DFT results

We ran DFT-PBE on the (110) surface of CrAu4 (space group I4/m) (4.6 Å film) and found that its magnetization M is 0.81 μB per atom.
When a (001) film of Mn<sub>2</sub>Fe<sub>3</sub> (roughly 13 Å in thickness, a {310} face of the cubic parent, outermost manganese substituted with cobalt) is calculated with DFT-r2SCAN, the magnetization M is 2.02 μB per atom.
We ran DFT-PBE on the (110) CoRhAl<sub>2</sub> surface (space group P4/mmm) (8.3 Å thick film) and found that its magnetization M is 0.09 μB per atom.
We ran AM05 on a (111) film of Au (thickness of about 12 Å, with substitution of the outermost Au by Fe) and found that its magnetization M is 1.26 μB per atom.